Simulation summary

[transition-state theory on r2SCAN+rVV10] a-Al2O3 slab with 7.2 surface OH per nm², reaction [C6H4N3]* + MoO2Cl2 → Cl* + [C6H4N3]MoO2Cl at a full inhibitor layer of benzotriazole (bound by benzotriazole + OH* → C6H4N3* + H2O; 3.6 per nm²), less one molecule per cell,, cell footprint 1.11 nm², gas pressure set to 10 Pa (remark: not checked against measurements; from a constrained structure, not a true saddle; one patch of a glass that a learned potential made; the slab has a lower form; with estimated vibrations): log10 of the prefactor of the reaction from the adsorbed state in s⁻¹ (400 °C) = 13.2, log10 of the rate constant of the reaction from the adsorbed state in s⁻¹ (400 °C) = -0.8
[transition-state theory on r2SCAN+rVV10] bare Ru(0001) slab, reaction [C3H7O]* + HfCp(NMe2)3 → NMe2* + [C3H7O]Hf(C5H5)(NMe2)2 (HfCp(NMe2)3 = (cyclopentadienyl)tris(dimethylamido)hafnium) at a full inhibitor layer of isopropanol (bound by iPrOH → C3H7O* + ½ H2; 3.8 per nm²), cell footprint 1.57 nm², gas pressure set to 10 Pa (remark: not checked against measurements; an unconfirmed saddle; with estimated vibrations): log10 of the prefactor of the reaction from the adsorbed state in s⁻¹ (250 °C) = 8.4, log10 of the rate constant of the reaction from the adsorbed state in s⁻¹ (250 °C) = -7.4
[transition-state theory on r2SCAN+rVV10] amorphous MoO3 with 4.1 OH/nm² (model of the native oxide on Mo), reaction Mo(NtBu)2(NMe2)2 → Mo(NtBu)2(NMe2)* + NMe2* (Mo(NtBu)2(NMe2)2 = bis(tert-butylimido)bis(dimethylamido)molybdenum), cell footprint 1.46 nm², gas pressure set to 10 Pa (remark: this method missed its lab check on sticking probabilities; an electron probably moves on adsorption; from a constrained structure, not a true saddle; one patch of a glass that a learned potential made; the adsorbed molecule is an ion; with estimated vibrations): log10 of the prefactor of the reaction from the adsorbed state in s⁻¹ (250 °C) = 9.3, log10 of the rate constant of the reaction from the adsorbed state in s⁻¹ (250 °C) = 0.9
[transition-state theory on r2SCAN+rVV10] amorphous Si3N4, surface groups: 4.3 NH2/nm² + 4.3 NH/nm², reaction [C5H7O2]* + Hf(NO3)4 → NO3* + [C5H7O2]Hf(NO3)3 at a full inhibitor layer of acetylacetone (enol) (bound by Hacac + NH2* → C5H7O2* + NH3; 3.4 per nm²), less one molecule per cell,, cell footprint 1.16 nm², gas pressure set to 10 Pa (remark: not checked against measurements; from a constrained structure, not a true saddle; its edge-sharing tetrahedra may be unusually reactive; one patch of a glass that a learned potential made; the slab has a lower form; with estimated vibrations): log10 of the prefactor of the reaction from the adsorbed state in s⁻¹ (250 °C) = 13.1, log10 of the rate constant of the reaction from the adsorbed state in s⁻¹ (250 °C) = -13.3
[transition-state theory on r2SCAN+rVV10] amorphous InGaZnO4 with 6.9 OH per nm², reaction HfCl4 → HfCl3* + Cl* at a full inhibitor layer of aniline (bound by aniline + OH* → C6H6N* + H2O; 4.3 per nm²), 1.16 nm² cell, gas at 10 Pa (remark: not checked against measurements; an unconfirmed saddle; one patch of a glass that a learned potential made; the slab has a lower form; with estimated vibrations): log10 of the prefactor of the reaction from the adsorbed state in s⁻¹ (250 °C) = 10.6, log10 of the rate constant of the reaction from the adsorbed state in s⁻¹ (250 °C) = -3.9
[transition-state theory on r2SCAN+rVV10] a-TiO2 slab with 4.1 surface OH per nm², reaction [C2H3O2]* + Ru(tmm)(CO)3 → [C2H3O2]Ru(tmm)(CO)2* + CO (Ru(tmm)(CO)3 = tricarbonyl(trimethylenemethane)ruthenium) at a full inhibitor layer of acetic acid (bound by AcOH + OH* → C2H3O2* + H2O; 4.1 per nm²), less one molecule per cell,, cell footprint 1.46 nm², gas pressure set to 10 Pa (remark: not checked against measurements; an unconfirmed saddle; one patch of a glass that a learned potential made; with estimated vibrations): log10 of the prefactor of the reaction from the adsorbed state in s⁻¹ (250 °C) = 12.4, log10 of the rate constant of the reaction from the adsorbed state in s⁻¹ (250 °C) = -6.6
[transition-state theory on r2SCAN+rVV10] bare W(110), reaction [C6H4N3]H* + HfCl4 → [C6H4N3]HfCl3* + HCl at a full inhibitor layer of benzotriazole (bound by benzotriazole → C6H5N3*; 2.0 per nm²), 1.48 nm² cell, gas at 10 Pa (remark: not checked against measurements; an unconfirmed saddle; with estimated vibrations): log10 of the prefactor of the reaction from the adsorbed state in s⁻¹ (250 °C) = 13.1, log10 of the rate constant of the reaction from the adsorbed state in s⁻¹ (250 °C) = -1.5
[transition-state theory on r2SCAN+rVV10] bare Cu(111) slab, reaction [I]* + Hf(NMe2)4 → NMe2* + [I]Hf(NMe2)3 (Hf(NMe2)4 = tetrakis(dimethylamido)hafnium) at a full inhibitor layer of iodoethane (bound by EtI → C2H5* + I*; 2.7 per nm²), less one molecule per cell,, cell footprint 1.48 nm², gas pressure set to 10 Pa (remark: not checked against measurements; with estimated vibrations): log10 of the prefactor of the reaction from the adsorbed state in s⁻¹ (250 °C) = 9.9, log10 of the rate constant of the reaction from the adsorbed state in s⁻¹ (250 °C) = -2.5
[transition-state theory on r2SCAN+rVV10] bare Mo(110) slab, reaction [C2H5O]* + Mo(NtBu)2(NMe2)2 → NMe2* + [C2H5O]Mo(NtBu)2(NMe2) (Mo(NtBu)2(NMe2)2 = bis(tert-butylimido)bis(dimethylamido)molybdenum) at a full inhibitor layer of ethanol (bound by EtOH → C2H5O* + ½ H2; 5.9 per nm²), less one molecule per cell,, cell footprint 1.54 nm², gas pressure set to 10 Pa (remark: not checked against measurements; a lower path may exist; an unconfirmed saddle; the reference layer relaxed to a lower form; with estimated vibrations): log10 of the prefactor of the reaction from the adsorbed state in s⁻¹ (250 °C) = 9.5, log10 of the rate constant of the reaction from the adsorbed state in s⁻¹ (250 °C) = -15.3
[transition-state theory on r2SCAN+rVV10] amorphous HfO2 with 6.7 OH per nm², reaction HfCl4 → HfCl3* + Cl* at a full inhibitor layer of 2,2,6,6-tetramethyl-3,5-heptanedione (enol) (bound by Hthd + OH* → C11H19O2* + H2O; 1.7 per nm²), less one molecule per cell,, 1.19 nm² cell, gas at 10 Pa (remark: not checked against measurements; one patch of a glass that a learned potential made; with estimated vibrations): log10 of the prefactor of the reaction from the adsorbed state in s⁻¹ (250 °C) = 12.7, log10 of the rate constant of the reaction from the adsorbed state in s⁻¹ (250 °C) = 8.0
[transition-state theory on r2SCAN+rVV10] amorphous SiO2 with 4.1 OH per nm², carrying the product of Ru(chd)(CO)3 → Ru(chd)(CO)2* + CO, reaction Ru(chd)(CO)2* + H2 → Ru(chd)(CO)(H2)* + CO (with the co-reactant's H-H bond parted), cell footprint 1.45 nm², gas pressure set to 10 Pa (remark: not checked against measurements; a higher saddle may lie on the way; one patch of a glass that a learned potential made; the precursor's own reaction is doubtful; the slab has a lower form): log10 of the prefactor of the reaction from the adsorbed state in s⁻¹ (250 °C) = 10.3, log10 of the rate constant of the reaction from the adsorbed state in s⁻¹ (250 °C) = -2.5
[transition-state theory on r2SCAN+rVV10] clean (100) surface of TiN, reaction [C6H5N]H* + WF6 → [C6H5N]WF5* + HF at a full inhibitor layer of aniline (bound by aniline → C6H6N* + ½ H2; 4.5 per nm²), less one molecule per cell,, cell footprint 1.78 nm², gas pressure set to 10 Pa (remark: not checked against measurements; from a constrained structure, not a true saddle; the adsorbed precursor is ionized, so this holds only at about one per cell; the top may be a constrained point on the way into the layer; with estimated vibrations): log10 of the prefactor of the reaction from the adsorbed state in s⁻¹ (400 °C) = 12.2, log10 of the rate constant of the reaction from the adsorbed state in s⁻¹ (400 °C) = 8.2